Calculated properties

* h-boron nitride, nearest-neighbor B(N)–N(B) pair, at the measured lattice, charge +1, spin 1/2, about Cs symmetry, nucleus: B with 2 N at 1.38 to 1.41 Å and 1 B at 1.69 Å, 2.41 Å from the atom with the most spin: PBEsol on HSE06 geometries ¹¹B Fermi contact term A_iso -5.28 MHz, ¹¹B anisotropic hyperfine constant b (A∥ = a + 2b) -1.62 MHz, CQ(¹¹B) 3.98 MHz, N↑ − N↓ in the atom's Voronoi cell 0.027 electrons